compound, system, theory, remark, initial-state O 1s core-level binding energy shift relative to the O average in the defect-free film [eV], "O 1s BE shift (initial state only, same atom, defective minus pristine) [eV]"
low-density amorphous InGaZnO₄ (4.75 g/cm³), "O atom (bonded to 1 In, 1 Ga and 1 Zn; 3.59 Å from the defect) at an O vacancy (charge +2; the missing O was bonded to 2 In and 1 Zn; nearest metals Zn at 2.4 Å, Zn at 2.8 Å, In at 2.9 Å, Ga at 3.9 Å and Zn at 4.0 Å)", r2SCAN meta-GGA, "not checked against measurements; a learned potential made the glass; includes a lasting rearrangement of the glass; without the cell's charged background, about 0.2 eV higher per unit of positive charge; with the core hole its sign may differ", 0.73, 0.34